Simulation summary

According to DFT (r2SCAN), L12 Pd3Mn (Pm-3m) has a size of the Pd NMR quadrupolar coupling CQ of 39.8 MHz and a position of the highest-frequency peak in the palladium NQR spectrum of 11.8 MHz.
At the r2SCAN+rVV10 level, HgSbAs (P3m1) shows a size of the As NMR quadrupolar coupling CQ of 4.72 MHz and a position of the highest-frequency peak in the arsenic NQR spectrum of 2.36 MHz.